When rhombohedral Mg3In2O6 (R3m, #160) is calculated with PBEsol, the Hill shear modulus is 47.11 GPa, the Young's modulus (Voigt–Reuss–Hill average) is 126.0 GPa, the elastic stiffness c11 is 207.8 GPa, the elastic stiffness c12 is 130.4 GPa and the elastic stiffness c13 is 78.74 GPa.
When monoclinic Al2In2PAsSb2 (Cm, #8) is calculated with r2SCAN+SOC (remark: doubtful: the gap is so narrow that the bands may be crossed or inverted), the theoretical band-gap energy is 0.02 eV.